In the lab, SrRuO3 (perovskite, Pnma) shows an ordered moment of 1.4 μB (for Ru, neutron diffraction). SCAN predicts that SrRuO₃ in I4/mcm, #140 has a D(E) averaged from about 0.4 eV below to about 0.4 eV above EF of 0.265 states/eV per atom, a degree of spin polarisation around EF of -84.08 % and a maximum spin magnetic moment on a single atom of 1.390 μB. r2SCAN gives LaBi₂ in Cmce, #64 (remark: doubtful) a D(E) averaged from about 0.4 eV below to about 0.4 eV above EF of 0.401 states/eV per atom. PBEsol predicts that a neutral cobalt-on-palladium antisite in Co₃PdSi₄ in R3, #146 (periodic cell with 32 atoms) has a D(E) averaged from about 0.4 eV below to about 0.4 eV above EF of 0.336 states/eV per atom. PBEsol gives a neutral Si vacancy in MoGeSi in I4mm (27-atom cell) a D(E) averaged from about 0.4 eV below to about 0.4 eV above EF of 0.402 states/eV per atom. PBE predicts that 3R-NbS₂ in R3m, #160 (remark: doubtful) has a D(E) averaged from about 0.4 eV below to about 0.4 eV above EF of 0.683 states/eV per atom. PBE predicts that Ta substituting for Zr (site 1 of 3) in Zr5Al2C3 in R-3m (6.67% Ta) has a D(E) averaged from about 0.4 eV below to about 0.4 eV above EF of 0.340 states/eV per atom. PBEsol predicts that silicon incorporated on the carbon sublattice in Y₂CH₂ in P3̄m1, #164 (1/6 substitution) has a D(E) averaged from about 0.4 eV below to about 0.4 eV above EF of 0.284 states/eV per atom. GFN1-xTB (tight binding) predicts that bismuth incorporated on the titanium sublattice in TiMoS₂Se₂ in P3m1, #156 (1/4 substitution) (remark: doubtful: it relaxed to a cell whose proportions differ from the given one's by over 8%) has a D(E) averaged from about 0.4 eV below to about 0.4 eV above EF of 0.556 states/eV per atom. PBEsol predicts that LiAg3Se2 in C2/m (remark: doubtful) has a D(E) averaged from about 0.4 eV below to about 0.4 eV above EF of 0.055 states/eV per atom. r2SCAN predicts that silver incorporated on the platinum sublattice (6-fold site) in BaPt₅ in P6/mmm, #191 (Ag doping level: 3.33%) (remark: doubtful: the average over energy may be far from the value at the Fermi level itself, and can even change the other way) has a D(E) averaged from about 0.4 eV below to about 0.4 eV above EF of 0.646 states/eV per atom. LDA predicts that nitrogen incorporated on the carbon sublattice in Cr₂GaC MAX phase in P6₃/mmc, #194 (N doping level: 25%) has a D(E) averaged from about 0.4 eV below to about 0.4 eV above EF of 0.924 states/eV per atom. r2SCAN predicts that zirconium incorporated on the hafnium sublattice (next to 6 N) in Hf₃CN₂ in P3̄m1, #164 (16.7% zirconium-substituted, +0.8% equibiaxial strain in (0001) ∥ cubic {111}) has a D(E) averaged from about 0.4 eV below to about 0.4 eV above EF of 0.261 states/eV per atom. PBEsol predicts that TaRuN in P4/nmm, #129 has a D(E) averaged from about 0.4 eV below to about 0.4 eV above EF of 0.697 states/eV per atom. PW91 predicts that WC-type MoC has a D(E) averaged from about 0.4 eV below to about 0.4 eV above EF of 0.229 states/eV per atom. GFN1-xTB (tight binding) predicts that NbMoS₂Se₂ in P6̄m2, #187 (remark: doubtful: it relaxed to a cell whose proportions differ from the given one's by over 8%) has a D(E) averaged from about 0.4 eV below to about 0.4 eV above EF of 0.592 states/eV per atom. RPBE gives MoRuAl₄ in Cmmm, #65 a D(E) averaged from about 0.4 eV below to about 0.4 eV above EF of 0.838 states/eV per atom. r2SCAN gives NbSi₂ in P3₂12, #153 a D(E) averaged from about 0.4 eV below to about 0.4 eV above EF of 0.307 states/eV per atom. PBE gives osbornite (TiN) a D(E) averaged from about 0.4 eV below to about 0.4 eV above EF of 0.395 states/eV per atom. r2SCAN predicts that Y₃Al₂ in P4₂/mnm, #136 has a D(E) averaged from about 0.4 eV below to about 0.4 eV above EF of 1.037 states/eV per atom. LDA predicts that Sb substituting for S in FeS in P4/nmm (6.25% Sb) has a D(E) averaged from about 0.4 eV below to about 0.4 eV above EF of 0.666 states/eV per atom. GFN1-xTB (tight binding) gives a neutral tungsten-on-niobium antisite in NbWSe₄ in P6̄m2, #187 (periodic cell with 24 atoms) a D(E) averaged from about 0.4 eV below to about 0.4 eV above EF of 0.403 states/eV per atom. PBE gives tantalum incorporated on the hafnium sublattice (14-fold site) in Hf₅Sb₄ in P6₃/mcm, #193 (1/20 substitution) a D(E) averaged from about 0.4 eV below to about 0.4 eV above EF of 0.594 states/eV per atom. PBE gives ordered InSb₀.₇₅As₀.₂₅ in I4̄2m, #121 a D(E) averaged from about 0.4 eV below to about 0.4 eV above EF of 0.453 states/eV per atom. PBE gives tin incorporated on the aluminum sublattice (next to 6 Al and 6 Cu) in η2-AlCu (Sn doping level: 10%) a D(E) averaged from about 0.4 eV below to about 0.4 eV above EF of 0.234 states/eV per atom.